When Hf2Ni2AlSb (space group I-42d, tetragonal) is calculated with HISS, the calculated band gap is 0.62 eV.
We ran DFT-LDA on ZrPt4Sn (space group F-43m, cubic) and found that its calculated band gap is 0.00 eV.
We ran TPSS on LuCoH6 (space group R-3m, rhombohedral) (remark: doubtful: the cell may not be fully relaxed) and found that its calculated band gap is 1.08 eV.
When Ag2Al (space group C2/c, monoclinic) is calculated with HSE06 hybrid DFT, the calculated band gap is 0.00 eV.
We ran r2SCAN meta-GGA on GeSi4C5 (space group I-4m2) (on the lattice of SnSi4C5) and found that its calculated band gap is 1.71 eV.
When Lu10CuAu (space group I4/mmm) (-1.2% uniaxial strain along [001]) is calculated with SOGGA, the calculated band gap is 0.00 eV.
We ran HSEsol on BaSbAs (space group Amm2, orthorhombic) (at 4.5 GPa) and found that its calculated band gap is 0.00 eV.
We ran HSE06@PBE on fluorite-type SrCl2 (-4.5% biaxial strain in the (001) plane, other dimensions held) and found that its calculated band gap is 6.61 eV. Measurements on unstrained SrCl2 (Fm-3m) find a band gap of 7.5 eV.
When SrIrCoSi2 (space group I-4m2, tetragonal) is calculated with HSE06 hybrid DFT, the calculated band gap is 0.00 eV.
We ran r2SCAN+D4 on KLi2PS4 (space group I-42m, tetragonal) and found that its calculated band gap is 2.81 eV.
When LiCa2AgBr6 (space group R3) is calculated with r2SCAN meta-GGA, the calculated band gap is 3.91 eV.
When Mg3P2 (space group P-3m1, trigonal) is calculated with revM06, the calculated band gap is 3.15 eV. As measured, Mg3P2 (Ia-3) has a band gap of 1.6 eV (approximate value).
We ran DD-r2SCANH+SOC on 3R-WS2 (space group R3m, rhombohedral) and found that its calculated band gap is 1.46 eV. As measured, it has an optical gap of 2.07 eV (3R).
We ran HSE06 hybrid DFT on MgHgZn2S4 (space group P3m1) and found that its calculated band gap is 2.01 eV.
When CoNiGeSi (space group Pmc21, orthorhombic) (on the lattice of PdNiGeSi) is calculated with HISS, the calculated band gap is 0.00 eV.
When Na3VS2Se2 (space group Cmm2, orthorhombic) is calculated with RS-DDH, the calculated band gap is 4.52 eV.